Calculated properties

* LiGaAl2As2Se2 [Pmc21]: HSE06, with r²SCAN's spin-orbit correction computed band gap E<sub>g</sub> in the photovoltaic cell 2.24 eV
* tetragonal LiGaSn<sub>2</sub>P<sub>4</sub> [I-4, no. 82], light: lamp, lifetime: 1, gap: HSE06, bands: semilocal: HSE06, with r²SCAN's spin-orbit correction computed band gap E<sub>g</sub> in the photovoltaic cell 1.64 eV
* trigonal RhSCl [P3m1, no. 156]: HSE06, with r²SCAN's spin-orbit correction computed band gap E<sub>g</sub> in the photovoltaic cell 2.48 eV
* monoclinic In<sub>12</sub>P<sub>10</sub>S<sub>3</sub> [Cc, no. 9]: HSE06, with r²SCAN's spin-orbit correction computed band gap E<sub>g</sub> in the photovoltaic cell 1.53 eV
* MgHgZn2Te4 [I-4], light: sun, lifetime: 1, gap: HSE06, bands: semilocal: HSE06, with r²SCAN's spin-orbit correction computed band gap E<sub>g</sub> in the photovoltaic cell 1.52 eV
* monoclinic Rb<sub>7</sub>K<sub>2</sub>Pt<sub>2</sub>C<sub>4</sub>I<sub>5</sub> [P2<sub>1</sub>/m, no. 11]: HSE06, with r²SCAN's spin-orbit correction computed band gap E<sub>g</sub> in the photovoltaic cell 1.37 eV
* monoclinic TeS<sub>7</sub> [P2<sub>1</sub>, no. 4], light: 450, lifetime: 1, gap: G0W0, bands: semilocal: G0W0@r²SCAN, with r²SCAN's spin-orbit correction computed band gap E<sub>g</sub> in the photovoltaic cell 3.00 eV
* trigonal Te [P3121]: HSE06, with r²SCAN's spin-orbit correction computed band gap E<sub>g</sub> in the photovoltaic cell 0.42 eV [experimental value: band gap 0.34 eV (crystalline Te)]